GGA-PBEsol run on La2Sb (space group P4/nmm), (101)-oriented surface, 16.4 Å thick finished: surface energy = 1.02 J m⁻²
rev-vdW-DF2 run on mercury polonide (space group P3121), (10-10)-oriented surface, 9.3 Å thick (remark: doubtful: it includes the strain energy of another functional's geometry) finished: surface energy = 0.52 J m⁻²
HSE run on Ca2MgCu4 (space group I4/mcm), (101)-oriented surface, 9.0 Å thick (remark: doubtful: it includes the strain energy of another functional's geometry) finished: surface energy = 0.80 J m⁻²
MACE-MPA-0 (machine-learned potential) run on YbAu3 (space group Pmmn), (001)-oriented surface, 15.6 Å thick finished: surface energy = 0.87 J m⁻²
r2SCAN+D3(BJ)-ATM run on Na2TaVSe4 (space group P-6m2), (11-20) surface, 3.5 Å film (remark: doubtful: it includes the strain energy of another functional's geometry) finished: surface energy = 0.71 J m⁻²
SevenNet-l3i5 (machine-learned potential) run on CeCoGe (space group P4/nmm), (100)-oriented surface, 6.1 Å thick finished: surface energy = 0.99 J m⁻²
GGA-PBEsol run on La3AuAl3Si2 (space group P-62m), (10-10)-oriented surface, 12.5 Å thick finished: surface energy = 1.07 J m⁻²
HSE run on VMoRu (space group P4/nmm), (100)-oriented surface, 7.5 Å thick (remark: doubtful: it includes the strain energy of another functional's geometry) finished: surface energy = 3.18 J m⁻²